DFT results

α-quartz SiO2 [P3221], -1.5% biaxial strain in the (0001) plane | DFT-PBEsol | ε⊥ (normal to the (0001) plane) 0.282 %
ordered Na0.5Li0.5NbO3 [R3], biaxial ε∥ = -1.2%, (0001) plane | DFT-PBEsol | ε⊥ (normal to the (0001) plane) 0.779 %
MgZnO2 [R3m], -1.2% biaxial strain in the (0001) plane | DFT-PBEsol | ε⊥ (normal to the (0001) plane) 0.907 %
BN [P-6m2], biaxial ε∥ = +1%, (0001) plane | r²SCAN+rVV10 | ε⊥ (normal to the (0001) plane) 0.065 %
SiC2 [P-3m1], biaxial ε∥ = +1%, (0001) plane | DFT-PBEsol | ε⊥ (normal to the (0001) plane) -0.243 %
alpha-Ge3N4, biaxial ε∥ = -0.8%, (0001) plane | DFT-PBE | ε⊥ (normal to the (0001) plane) 0.492 %
AuCuSn2 [P-3m1], biaxial ε∥ = -1.6%, (0001) plane | DFT-PBE | ε⊥ (normal to the (0001) plane) 1.218 %
rhombohedral GeTe, biaxial ε∥ = +2%, (0001) plane | DFT-PBEsol | ε⊥ (normal to the (0001) plane) -1.810 %